Computed values

Crystal	Space group	Case	Method	E_surf with the bulk solid and H₂ molecules as reference states [J/m²]
(110) diamond-cubic Ge surface	Fd3̄m	14.3 Å layer with hydrogen surface passivation	DFT (PBE)	0.333